Calculated properties

Ta at the Hf position (TaHf) in HfY2CaAs4 (P2/m) (substituted fraction x = 1/4) was studied in vdW-DF2 (remark: doubtful: it includes the strain energy of another functional's geometry), where its ΔE_sub equals 1.98 eV.

Within optB88-vdW, Ru2GeSn (P4/mmm) is found to have a V/N of 16.1 Å3/atom.

Within PBEsol, a neutral F vacancy in Li2CrO2F (P-3m1) (24-atom cell) (remark: not the ground state) is found to have a total magnetic moment per cell of 11 Bohr magnetons and a maximum atom-resolved spin moment of 2.439 Bohr magnetons.

Ni2FeMgC (P4/mmm) was studied in r2SCAN (remark: doubtful), where its V/N equals 11.2 Å3/atom.

Within PET-MAD-S 1.6 (machine-learned potential), a (0 0 1)-oriented SnBaF6 surface (Fm-3m) (d_slab = 13.6 Å) is found to have a γ_surf of 0.26 J m⁻².

Within EAM (force field), NiCoZr2 (P21/m) (remark: doubtful: it relaxed to a cell whose proportions differ from the given one's by over 8%) is found to have a shear modulus (VRH average) of 40.42 GPa, a modulus of elasticity (Hill average) of 109.8 GPa, a Poisson's ratio νH in the Hill approximation of 0.359, a longitudinal wave speed cL in a polycrystal of 4.854 km/s, an aggregate shear-wave velocity VS of 2.279 km/s and a Debye temperature ΘD from the average sound velocity of 303.1 K.

Within HSE06, a (1 0 0)-oriented Ni2PtFe surface (I4/mmm) (d_slab = 7.3 Å) (remark: doubtful: it includes the strain energy of another functional's geometry) is found to have a γ_surf of 1.99 J m⁻².

A neutral Sc-site vacancy (VSc) (site 2 of 2) in Pd12ZrSc3 (P4/mmm) (32-atom supercell) was studied in r2SCAN, where its mean radial displacement of the defect's first coordination shell (positive outward) equals -0.038 Å and its largest displacement of a host atom equals 0.132 Å.

Within HISS+SOC, a slab model of the (110) surface of AlZnAuSc (approx. thickness 9 Å, Li instead of the outermost Zn) is found to have a workfunction of 3.29 eV.

Within LDA, a (10-10)-oriented Ag3Rh2Mg4 surface (P-3m1) (d_slab = 11.5 Å) is found to have an electronic density of states near the Fermi level (within about 0.2 eV) of 0.387 states/eV per atom.

a (1 1 0)-oriented RuTl2Cl2Br4 surface (C2/m) (d_slab = 17.0 Å) was studied in r2SCAN, where its electron affinity χ equals 5.96 eV.

Within PBEsol, a neutral Ge antisite on the Sn site (GeSn) (site 1 of 6) in Sn3Ge3Si (P1) (42-atom supercell) (remark: doubtful) is found to have an electronic density of states near the Fermi level (within about 0.4 eV) of 0.114 states/eV per atom.

Within LDA, a (1 0 0)-oriented Pt2HfMgSr surface (I-4m2) (d_slab = 8.7 Å) is found to have an electronic density of states near the Fermi level (within about 0.2 eV) of 0.765 states/eV per atom.

Within MS-PBEl, Hf substituting for Al in B2 CoAl (Pm-3m) (12.5% Hf) (remark: doubtful) is found to have a total magnetic moment per cell of 1.814 Bohr magnetons.

Within r2SCAN, a neutral Al-site vacancy (VAl) (site 2 of 3) in Al6GaYN8 (P-42m) (32-atom supercell) is found to have a mean radial displacement of the defect's first coordination shell (positive outward) of 0.357 Å and a largest displacement of a host atom of 0.361 Å.

Within r2SCAN, a (1 0 0)-oriented AlTaB surface (Cmcm) (d_slab = 6.6 Å) is found to have a ⟨dNN⟩ of 2.194 Å, a slab thickness d between the centres of the outermost atoms of 5.115 Å and a minimum nearest-neighbour distance of 1.696 Å.

AuNb4 (C2/m) was studied in PBEsol, where its electronic density of states near the Fermi level (within about 0.2 eV) equals 0.903 states/eV per atom.

Within PBEsol, As at the Si position (AsSi) (6-fold site) in Ni12Zr2Si7 (P-3) (substituted fraction x = 1/14) is found to have an electronic density of states near the Fermi level (within about 0.4 eV) of 0.545 states/eV per atom.

Within r2SCAN+SOC, a (1 1 0)-oriented Pt3Zr2Si4 surface (Cmce) (d_slab = 10.1 Å) (remark: doubtful: it includes the strain energy of another functional's geometry) is found to have a γ_surf of 1.44 J m⁻².

Mo3N2 (R-3c) was studied in PET-OMAD-S (machine-learned potential), where its min. optical phonon freq. at Γ (imag. as negative) equals 130.1 cm-1.

Within rSCAN, W2ZrO8 (C2/m) (remark: doubtful) is found to have a reciprocal of the direction-averaged inverse hole effective mass of 3.326 mₑ.

MnSbTe (P3m1) was studied in r2SCAN+rVV10, where its elastic stiffness c12 equals 15.89 GPa, its elastic stiffness c13 equals 27.64 GPa, its elastic stiffness c33 equals 39.06 GPa, its elastic stiffness c44 equals 2.35 GPa, its maximum atom-resolved spin moment equals 3.419 Bohr magnetons and its Poisson's ratio νH in the Hill approximation equals 0.402.

a (1 1 0)-oriented CuPt3Mn surface (Cmcm) (d_slab = 7.6 Å) was studied in r2SCAN (remark: not the ground state), where its ⟨dNN⟩ equals 2.618 Å, its slab thickness d between the centres of the outermost atoms equals 6.938 Å and its minimum nearest-neighbour distance equals 2.552 Å.

Within LDA, As substituting for Sb in AgSbO3 (C2/m) (1 in 6) (remark: doubtful: it includes the strain energy of another functional's geometry) is found to have a ΔE_sub of 0.13 eV.